{"compound": "B2 AlIr", "space_group": "Pm-3m", "method": "DFT (r2SCAN)", "⟨vF⟩ [10⁵ m/s]": 5.100}